Within PBEsol, the (110) face of δ′-Ti2N (I4_1/amd) (4.4 Å thick film) is found to have an average distance from each atom to its closest neighbor of 1.955 Å, a geometric slab thickness excluding atomic radii of 2.831 Å and a minimum nearest-neighbour distance of 1.918 Å.
A (001) film of Mg2Ag (about 10 Å thick, with Zn for the outermost Mg) was studied in PBEsol, where its average distance from each atom to its closest neighbor equals 2.705 Å, its distance between the outermost atomic planes equals 7.907 Å and its nearest-neighbour separation between a substitutional atom and the host film equals 2.616 Å.
Within PBE, a sheet of CrI3 is found to have an average distance from each atom to its closest neighbor of 2.737 Å, a distance between the outermost atomic planes of 3.126 Å, a cell length a of 7.000 Å and a mean nearest-neighbour (NN) distance of iodine for a coordination number of 2 of 2.737 Å.
Within PBEsol, the (110) face of ordered Sc0.6In0.2Al0.2N (I4mm) (4.4 Å thick film) is found to have an average distance from each atom to its closest neighbor of 2.083 Å, a geometric slab thickness excluding atomic radii of 2.350 Å and a minimum nearest-neighbour distance of 1.944 Å.